TiMo6CrN8 (titanium molybdenum chromium nitride) (P-1) was studied in r²SCAN, where its unit-cell parameter a equals 2.842 Å, its unit-cell parameter b equals 4.912 Å and its c equals 11.49 Å.
Within PBEsol, substitutional Hg on the Ga site (4-fold site) in Sc-Ir-Ga compound ScIr2Ga7 (Fmmm) (substituted fraction x = 1/21) is found to have a substitutional energy of 0.93 eV.
the gallium diiodide(100) surface (C2) (20.6 Å thick) was studied in HSE12s, where its VBM depth below vacuum equals 7.01 eV.
Within LDA, a neutral N interstitial in BaSrRhGe (R3m) (28-atom cell) is found to have a density of states N(E) averaged over approximately EF ± 0.4 eV of 0.910 states/eV per atom.
Ca2Ag2CoO2S2 (I4/mmm) was studied in BEEF-vdW (remark: doubtful: the average over energy may be far from the value at the Fermi level itself, and can even change the other way), where its density of states N(E) averaged over approximately EF ± 0.4 eV equals 0.400 states/eV per atom.
Within SevenNet-l3i5 (machine-learned potential), substitutional Ag on the Al site (site 3 of 4) in Nb-Mo-Co-Al compound NbMoCoAl9 (P312) (substituted fraction x = 1/27) is found to have a substitutional energy of 0.87 eV.
Within PBEsol, the Ta-Mo compound Ta2Mo5 (I4/mmm) is found to have a density of states N(E) averaged over approximately EF ± 0.2 eV of 0.504 states/eV per atom.
Within r²SCAN, Sc4AsS3 (Cmmm) is found to have a density of states N(E) averaged over approximately EF ± 0.4 eV of 0.477 states/eV per atom.
Within LDA, a neutral Ni monovacancy in Lu-Ni-Cd compound LuNi4Cd (F-43m) (supercell size: 24 atoms) is found to have a density of states N(E) averaged over approximately EF ± 0.4 eV of 0.925 states/eV per atom.
Within r2SCAN+SOC, the Nb-W-Mo compound NbW3Mo8 (Cmmm) is found to have a density of states N(E) averaged over approximately EF ± 0.4 eV of 0.521 states/eV per atom.
Substitutional Mg on the Be site (site 2 of 2) in Be2SnSiAs4 (I-4) (substituted fraction x = 1/10) was studied in PBEsol, where its substitutional energy equals -0.19 eV.
SrMg4Ge3 (strontium magnesium germanide) (P4/mmm) was studied in r²SCAN, where its density of states N(E) averaged over approximately EF ± 0.4 eV equals 0.138 states/eV per atom.
A (010) film of Y3FeAg (about 8 Å thick (on the ordered crystal's own axes), with Cu for the outermost Ag) was studied in HSE06, where its magnetization M equals 0.12 Bohr magnetons per atom.
Within r2SCAN+D3(BJ), the disodium cyanamide(100) surface (C2/m) (14.2 Å thick) is found to have a VBM depth below vacuum of 4.29 eV.
The (010) surface of Ca4PdIn (C2/c) (13.8 Å film) was studied in PBEsol, where its density of states N(E) averaged over approximately EF ± 0.2 eV equals 0.725 states/eV per atom.
In3AlSb3As (Amm2) was studied in HSE06, where its calculated Eg equals 0.34 eV.
TaNbN (tantalum niobium nitride) (P-3m1) was studied in MACE-MPA-0 (machine-learned potential), where its elastic stiffness coefficient c44 equals 47.66 GPa, its isotropic Poisson ratio (VRH) equals 0.381, its polycrystalline longitudinal elastic wave velocity vl equals 5.621 km s⁻¹, its polycrystalline transverse sound velocity equals 2.462 km s⁻¹ and its Debye temperature ΘD from the average sound velocity equals 348.7 K.
Within SevenNet-0 (machine-learned potential), a neutral Pd monovacancy in Sc-Co-Pd-Zn compound Sc4CoPd2Zn (R-3m) (pure-element reservoirs, 32-atom supercell) is found to have a defect formation enthalpy ΔHf of 1.90 eV.
Within r²SCAN, substitutional Sn on the Ge site in FeAlGe (iron aluminum germanide) (I4mm) (substituted fraction x = 1/9) is found to have a unit-cell parameter a of 3.179 Å, a c of 7.879 Å, an average distance from the impurity site to the 10 nearest atoms of 2.667 Å and a volume change per atom of 2.232 %.
Within r²SCAN, GdLa2O3 (gadolinium lanthanum oxide) (P-3m1) is found to have a density of states N(E) averaged over approximately EF ± 0.2 eV of 0.449 states/eV per atom, a DOS spin polarization near EF of -11.19 %, an isotropic shear modulus μ (Hill approximation) of 72.13 GPa, a polycrystalline Young's modulus (Hill) of 183.5 GPa, an elastic stiffness coefficient c11 of 228.8 GPa and an elastic stiffness coefficient c12 of 71.18 GPa.
The (010) surface plane of IrSb2 (iridium antimonide) (P21/c) (6.6 Å thick) was studied in SCAN+rVV10 (remark: doubtful: it includes the strain energy of another functional's geometry), where its surface formation energy equals 1.34 J m⁻².
Within HSE06, the (11-20) surface plane of SrPdF6 (strontium palladium fluoride) (R-3m) (7.3 Å thick) is found to have a calculated smallest valence-to-conduction band gap at the same k-point of 4.546 eV.
Substitutional H on the N site in V3PtN (vanadium platinum nitride) (Pm-3m) (substituted fraction x = 1/7) was studied in r²SCAN, where its density of states N(E) averaged over approximately EF ± 0.4 eV equals 0.864 states/eV per atom.
Within r2SCAN+rVV10, Ag substituting for In (site 1 of 2) in CrAu12In3 (P4/mmm) (1 in 6) (remark: doubtful: it includes the strain energy of another functional's geometry) is found to have a substitutional energy of 0.15 eV.
Substitutional Bi on the Te site in Hf4S7Te (Pm) (substituted fraction x = 1/4) was studied in HSE06+D3(BJ), where its substitutional energy equals 1.88 eV.
the wolframite-type magnesium molybdate(001) surface (9.8 Å thick) was studied in r2SCAN+rVV10, where its VBM depth below vacuum equals 8.29 eV.
Within PBEsol, the (010) surface plane of Ag-Al compound AgAl3 (Pmmn) (6.0 Å thick) is found to have a WF of 4.44 eV.
Within LDA, a sheet of Hf2ZrTiSe8 (P2) (2 layers) is found to have a conduction band minimum below the vacuum level of 5.58 eV.
The (010) surface plane of Sc-Ni-Ga compound Sc6NiGa5 (Cmmm) (6.9 Å thick) was studied in BEEF-vdW (remark: doubtful: it includes the strain energy of another functional's geometry), where its surface formation energy equals 1.18 J m⁻².
the LaBS3(100) surface (P21/m) (20.1 Å thick) was studied in SevenNet-0 (machine-learned potential), where its surface formation energy equals 0.21 J m⁻².
A neutral Pt monovacancy (site 3 of 4) in Fe-Pt-Ga compound FePt9Ga2 (P4/mmm) (pure-element reservoirs, 48-atom supercell) was studied in r2SCAN+rVV10 (remark: not the ground state; doubtful: it includes the strain energy of another functional's geometry), where its defect formation enthalpy ΔHf equals 1.38 eV.
Within PET-OMAD-S (machine-learned potential), substitutional S on the P site (site 3 of 6) in In3Ga4P6As (Imm2) (substituted fraction x = 1/12) is found to have a substitutional energy of -0.18 eV.